Co2Pt4AuCu (P4mm) by PBEsol => magnetic moment per atom 0.62 μ_B/atom
Ti2AuAl (I4/mmm), cell parameters taken from Hf2AuAl by LDA => magnetic moment per atom 0.00 μ_B/atom
CrIr5 (Cmmm), spins parallel by WC => magnetic moment per atom 0.14 μ_B/atom
Co2NiAl (P4/mmm) by HSE06 => magnetic moment per atom 0.84 μ_B/atom
AlCrRh4Ga2 (P4/mmm) by MS-PBEl => magnetic moment per atom 0.00 μ_B/atom
MnTaMoIr (P4/nmm) by PBEsol => magnetic moment per atom 0.73 μ_B/atom
CaRuO4 (I4_1/amd) by r2SCANh => magnetic moment per atom 0.00 μ_B/atom
Mg2MnWO6 (P21/c), spins alternating (001) planes by GAM => magnetic moment per atom 0.00 μ_B/atom